Simulation summary

compound & symmetry & system & method & remark & result \\
\hline
amorphous SiO2 with 4.1 OH per nm² & - & band of the N-C stretch of CH3 bonded to N (mixed with the N-C stretch of CH2 bonded to C and N; one mode per cell) at the reacting site before the step O-H* + (O)2Hf(NEtMe)2* → (O)3Hf(NEtMe)* + HNEtMe (earlier: Hf(NEtMe)4 binds at O-H and loses NEtMe as HNEtMe, then the grafted group loses NEtMe as HNEtMe to another O-H), 1.5 nm² cell & rev-vdW-DF2 & such values missed their lab check in r2SCAN+rVV10; one small patch, and a learned potential made the glass & harmonic frequency ω 1118 cm^-1 \\
HfSiO4 & I41/amd & F on O's site next to Y on Hf's site, charge 0, Cs symmetry, local vibrational mode: the only one, mainly a stretch of Si-F, in a phonon gap & PBEsol at r2SCAN's lattice & its lab check passed, but had no case like this & harmonic frequency ω 734 cm^-1 \\
a-InGaZnO$_4$ terminated by OH at an areal density of 6.9 nm⁻² & - & band of the twist of SiH2 bonded to two O (one mode per cell) at the reacting site after the step O-SiH3* + H2O → O-SiH2(OH)* + H2 (earlier: SiH3(NiPr2) binds at O-H and loses NiPr2 as HNiPr2), 1.2 nm² supercell & GGA-PBEsol & such values missed their lab check in r2SCAN+rVV10; one small patch, and a learned potential made the glass; the product may have lower forms & harmonic frequency ω 696 cm^-1 \\
bare Si(100), with buckled dimers (p(2×2)) & - & band of the skeletal bend at N bonded to two C, Hf and Si (mixed with the skeletal bend at Si bonded to N and three Si; Hf-N stretch of N bonded to two C, Hf and Si; one mode per cell) at the reacting site after the step HfCp(NMe2)3 → Hf(C5H5)(NMe2)2* + NMe2*, 1.2 nm² cell & GGA-PBEsol & the product may have lower forms & harmonic frequency ω 471 cm^-1 \\
hexagonal La$_2$O$_3$ & P-3m1 & La-site Si paired with a native O interstitial, charge -1, at a 4-fold site of O, C1 but nearly Cs symmetry, local vibrational mode: the 2nd highest of 5 & PBEsol at r2SCAN's lattice & its lab check passed, but had no case like this; the structure may be metastable in r2SCAN & harmonic frequency ω 772 cm^-1 \\
beta-Ga$_2$O$_3$ & C2/m & Ga-site Li paired with O-site S, charge +2, at a 6-fold site of Ga and a 4-fold site of O, C1 but nearly Cs symmetry, local vibrational mode: the highest of 2 & PBEsol at r2SCAN's lattice & its lab check passed, but had no case like this & harmonic frequency ω 868 cm^-1 \\
bare Ru(0001) & - & band of the antisymmetric Ti-Cl stretch of Cl bonded to Ru and Ti (one mode per cell) at the reacting site after the step TiCl4 → TiCl3* + Cl*, 1.0 nm² cell & rev-vdW-DF2 & such values missed their lab check in r2SCAN+rVV10; the product may have lower forms & harmonic frequency ω 345 cm^-1 \\
adsorbate-free (0001) surface of the α polymorph of Al$_2$O$_3$ & - & gain peak (mostly the antisymmetric deformation of CH3 bonded to Si; the highest in wavenumber of 3 such) in the infrared difference spectrum (after less before, reacting groups only, field normal to the surface, 20 cm-1 line width) of the step SiMe3Cl → SiMe3* + Cl*, 1.4 nm² supercell & r2SCAN+rVV10 & such values missed their lab check in r2SCAN+rVV10; other bonds also changed, which the equation doesn't show; the product may have lower forms & harmonic frequency ω 1501 cm^-1 \\
indium phosphide (InP) & - & P-site O paired with P-site O, charge 0, C2v symmetry, local vibrational mode: the 2nd highest of 5, shared by the defect's O and O & HSE06 at r2SCAN's lattice & - & harmonic mode frequency ω (64-site supercell, Brillouin zone sampled at one point) 397 cm^-1 \\
2H-MoS2 & P63/mmc & C on S's site next to W on Mo's site, 2H polytype, at the measured lattice, charge 0, Cs symmetry, local vibrational mode: the 2nd highest of 3 & RPBE & - & harmonic frequency ω 605 cm^-1 \\
pristine Ir(111) & - & band of the bend of CH bonded to two C and Ru (mixed with the C-C stretch of CH bonded to two C and Ru; the 3rd highest in wavenumber of 6 such; 2 modes per cell) at the reacting site after the step RuCp2 → Ru(C5H5)* + C5H5*, 1.0 nm² supercell & r2SCAN+rVV10 & such values missed their lab check in r2SCAN+rVV10; the product may have lower forms & mean harmonic wavenumber weighted by IR intensity 1074 cm^-1; harmonic freq. (deuterated, H → D) 818 cm^-1 \\
H-covered In0.5Ga0.5P(001)-2×2 & - & band of the antisymmetric deformation of CH3 bonded to Zn (2 modes per cell) at the reacting site after the step Zn(CH3)2(g) + H* → ZnCH3* + CH4(g) (at a surface P atom; with one H on each dimer), 1.3 nm² cell & r2SCAN+rVV10 & the product may have lower forms & mean harmonic wavenumber weighted by IR intensity 1436 cm^-1; harmonic freq. (deuterated, H → D) 1039 cm^-1 \\
hydroxylated m-HfO$_2$(001) surface at a bridging OH coverage of 7.6 nm⁻² & - & band of the antisymmetric Hf-O stretch of O bonded to three Hf (mixed with the bend of OH bonded to two Hf; the highest in wavenumber of 3 such; one mode per cell) at the reacting site after the step O-H* + O-HfCl3* → (O)2HfCl2* + HCl (earlier: HfCl4 binds at O-H and loses Cl as HCl; one surface proton had also moved), 1.1 nm² supercell & rev-vdW-DF2 & such values missed their lab check in r2SCAN+rVV10; the product may have lower forms & harmonic frequency ω 733 cm^-1 \\
amorphous Si$_3$N$_4$ surface carrying 4.3 × 10¹⁴ NH$_2$/cm² and 4.3 × 10¹⁴ NH/cm² & - & band of the symmetric N-H stretch of NH2 bonded to Si (the higher in wavenumber of 2 such; one mode per cell) at the reacting site after the step N-H* + SiMe3(NMe2) → N-SiMe3* + HNMe2, 1.2 nm² supercell & r2SCAN+rVV10 & such values missed their lab check in r2SCAN+rVV10; one small patch, and a learned potential made the glass; the product may have lower forms & harmonic frequency ω 3502 cm^-1; anharmonic frequency (Morse estimate) 3345 cm^-1; harmonic freq. (deuterated, H → D) 2533 cm^-1 \\
Ge & - & Bi on a lattice site paired with P on a lattice site, at the measured lattice, charge 0, C3v symmetry, local vibrational mode: the only one, 2-fold degenerate & r²SCAN & - & harmonic frequency ω 370 cm^-1; harmonic mode frequency ω (64-site supercell, Brillouin zone sampled at one point) 366 cm^-1 \\
gallium nitride (GaN) & - & Ga-site Ca paired with Ga-site Si, charge 0, C1 symmetry, local vibrational mode: the 2nd highest of 9, mainly a stretch of N-Si & r²SCAN & - & harmonic frequency ω 793 cm^-1; harmonic vibrational frequency with silicon-30 substituted for the defect's silicon-28 atom 788 cm^-1; harmonic wavenumber after ¹⁴N → ¹⁵N isotope substitution at an N site 1.78 Å from the defect Si atom 777 cm^-1 \\
(0001) facet of hexagonal wurtzite ZnO hydroxylated to 5.6 bridging OH sites per nm² & - & band of the O-H stretch of OH bonded to three Zn (3 modes per cell) at the reacting site before the step O-H* + HfCl4 → O-HfCl3* + HCl, 1.1 nm² supercell & r2SCAN+rVV10 & such values missed their lab check in r2SCAN+rVV10; the slab has an unscreened polarization field & mean harmonic wavenumber weighted by IR intensity 3798 cm^-1; anharmonic frequency (Morse estimate) 3607 cm^-1; harmonic freq. (deuterated, H → D) 2765 cm^-1 \\
pristine W(110) & - & band of the antisymmetric C-H stretch of CH3 bonded to N (mixed with the C-H stretch of CH3 bonded to Si and W; 2 modes per cell) at the reacting site after the step SiMe3(NMe2) → SiMe3* + NMe2*, 1.1 nm² supercell & rev-vdW-DF2 & such values missed their lab check in r2SCAN+rVV10; the product may have lower forms & mean harmonic wavenumber weighted by IR intensity 2939 cm^-1 \\
pristine Rh(111) & - & band of the bend of SiH bonded to three Rh (2 modes per cell) at the reacting site after the step SiH2Cl* → SiH2* + Cl* (earlier: SiH2Cl2 dissociates at its bond to Cl), 1.0 nm² supercell & GGA-PBEsol & such values missed their lab check in r2SCAN+rVV10; the product may have lower forms & mean harmonic wavenumber weighted by IR intensity 477 cm^-1 \\
zinc-blende GaAs & F-43m & Mg on Ga's site next to N on As's site, charge -1, C3v symmetry, local vibrational mode: the highest of 3, 2-fold degenerate & r²SCAN & - & harmonic frequency ω 489 cm^-1; harmonic mode frequency ω (64-site supercell, Brillouin zone sampled at one point) 483 cm^-1; ν̃_harm (¹⁴N → ¹⁵N at the defect's N) 473 cm^-1 \\
pristine Cu(111) & - & band of the rock of CH3 bonded to N (the 2nd highest in wavenumber of 3 such; one mode per cell) at the reacting site after the step SiMe3(NMe2) → SiMe3* + NMe2*, 0.9 nm² supercell & rev-vdW-DF2 & such values missed their lab check in r2SCAN+rVV10; the product may have lower forms & harmonic frequency ω 1092 cm^-1 \\
aluminum arsenide (AlAs) & - & As-site O paired with an Al-site vacancy, charge 0, C3v symmetry, local vibrational mode: the 2nd highest of 5 & r²SCAN & the ground state's spin is unsure; may lie within the host's longitudinal optical band & harmonic frequency ω 415 cm^-1; harmonic mode frequency ω (64-site supercell, Brillouin zone sampled at one point) 416 cm^-1; harmonic vibrational frequency with ¹⁸O substituted for ¹⁶O at the defect O atom 412 cm^-1 \\
pristine Mo(110) & - & band of the in-plane vibration of H bonded to three Mo (the lower in wavenumber of 2 such; one mode per cell) at the reacting site after the step aniline → NHPh* + H* (aniline dissociates at a bond to H), 1.1 nm² supercell & r2SCAN+rVV10 & such values missed their lab check in r2SCAN+rVV10; the product may have lower forms & harmonic frequency ω 790 cm^-1; harmonic freq. (deuterated, H → D) 561 cm^-1 \\